monoclinic W3TaC2N2 (space group Cm), +1.6% uniaxial strain along [001] by PET-MAD-S 1.6 (machine-learned potential) => average volume per atom 11 A^3/atom